According to mBEEF, Pb2 S1 Sn4 Te5 in P3m1 (uniaxial strain ε = -3% along [112̄0]) has an energy relative to the unstrained cell of 0.813 meV/atom and a uniaxial stress, positive in tension of -1.448 GPa.
At the r2SCAN level, Al1 Na1 Se4 Zn2 in Ama2 (remark: doubtful: it includes the strain energy of another functional's geometry) shows an energy relative to the I-42m order of 57.06 meV/atom.
At the r2SCAN level, Ti7In4 in R-3m (+1% uniaxial strain along [0001]) (remark: doubtful) shows a largest spin moment on one atom of 0.666 μB.
At the LDA level, PdAg2CuIn2 in P3m1 (on the lattice of NiAg2CuIn2) shows a calculated band gap of 0.00 eV.
At the PBEsol level, F6 Hf1 Li1 Rb1 in P312 (lattice parameters set to RbLiTiF₆ values) shows an elastic constant C33 of 46.98 GPa, an elastic constant C44 of 17.20 GPa, a Poisson's ratio (Hill average) of 0.341, a longitudinal speed of sound in a polycrystal of 3.538 km/s, a transverse speed of sound in a polycrystal of 1.738 km/s and an elastic Debye temperature of 231.4 K.
According to LDA, Mo3 Se2 Te6 Ti1 in P3m1 (under biaxial strain of -1% in the (0001) plane) has a density of states within about 0.4 eV of the Fermi level of 0.334 states/eV per atom.
At the r2SCAN level, Al1 P5 Sb4 in I4̄m2 shows a formation energy of 0.24 eV per atom.
According to PBEsol, SrPd5Ge2 in Immm (+2.4% biaxial strain in the (001) plane) has a volume of 17.8 Å³ per atom.
According to r2SCAN+SOC, Hf2 Ir6 Sc3 Ti1 in Cmmm has a formation energy of -1.03 eV per atom.
At the LAK level, Al3 As2 P1 in I4̄m2 shows a volume of 22.6 Å³ per atom.
According to vdW-DF, In2 O7 Ti2 in C2/m has a lowest optical phonon at the zone centre (negative if imaginary) of 104.2 cm⁻¹.
At the MACE-MPA-0 (machine-learned potential) level, HfFeRhTl in F-43m shows a longitudinal speed of sound in a polycrystal of 4.091 km/s, a transverse speed of sound in a polycrystal of 2.102 km/s and an elastic Debye temperature of 274.4 K.